Simulation summary

Ba2MgTeO6 [Fm-3m]; r2SCAN meta-GGA; G: 80 GPa; Young's modulus of elasticity: 198 GPa
Mo3Re2C [P4132]; DFT (PBEsol); G: 58 GPa; Young's modulus of elasticity: 165 GPa
V4TcRu [Cmmm]; r2SCAN meta-GGA; G: 116 GPa; Young's modulus of elasticity: 302 GPa
Rh3As2Se4 [Pbca]; r2SCAN meta-GGA; G: 73 GPa; Young's modulus of elasticity: 186 GPa
MgZn2Te2Se [P3m1]; r2SCAN+rVV10; G: 22 GPa; Young's modulus of elasticity: 57 GPa
CsBiO2 [C2/c]; r2SCAN+rVV10; G: 14 GPa; Young's modulus of elasticity: 35 GPa
Ti3Re2C4 [R-3m]; r2SCAN meta-GGA; G: 215 GPa; Young's modulus of elasticity: 520 GPa
LaAg35 [P-6m2]; DFT-LDA; G: 32 GPa; Young's modulus of elasticity: 87 GPa
half-Heusler MgNiSb [F-43m]; r2SCAN meta-GGA; G: 51 GPa; Young's modulus of elasticity: 128 GPa
Ba3NiO4 [R-3]; r2SCAN+U+rVV10; G: 36 GPa; Young's modulus of elasticity: 95 GPa
BeHgGe2As4 [I-4]; r2SCAN+rVV10; G: 42 GPa; Young's modulus of elasticity: 106 GPa
LaPt2Ga4 [I4/mmm]; r2SCAN+rVV10; G: 25 GPa; Young's modulus of elasticity: 70 GPa
K3InO3 [C2/m]; r2SCAN meta-GGA; G: 15 GPa; Young's modulus of elasticity: 40 GPa
Sc6Sn7Cl32 [P-3]; r2SCAN+rVV10; G: 6 GPa; Young's modulus of elasticity: 17 GPa
CsBa3Ni8Ge2As6 [P4/mmm]; r2SCAN meta-GGA; G: 23 GPa; Young's modulus of elasticity: 61 GPa
LaBiMgTiO6 [R3]; r2SCAN meta-GGA; G: 71 GPa; Young's modulus of elasticity: 177 GPa
β-TeO3; r2SCAN meta-GGA; G: 116 GPa; Young's modulus of elasticity: 259 GPa
Na2BaCuGaSi3 [Pmn21]; r2SCAN meta-GGA; G: 23 GPa; Young's modulus of elasticity: 57 GPa
HfRe [Pm-3m]; r2SCAN meta-GGA; G: 83 GPa; Young's modulus of elasticity: 222 GPa
Ca3SnTe4 [I4/mmm]; r2SCAN+rVV10; G: 26 GPa; Young's modulus of elasticity: 65 GPa
Sc10C5Sb4HF [P-3m1]; r2SCAN meta-GGA; G: 64 GPa; Young's modulus of elasticity: 160 GPa
Hf2Zr2Hg2C3 [P-3m1]; DFT (PBEsol); G: 76 GPa; Young's modulus of elasticity: 196 GPa
MgSc4Al6O16 [Cm]; r2SCAN meta-GGA; G: 80 GPa; Young's modulus of elasticity: 207 GPa
Ta2NiPt3 [Pmmm]; r2SCAN meta-GGA; G: 88 GPa; Young's modulus of elasticity: 237 GPa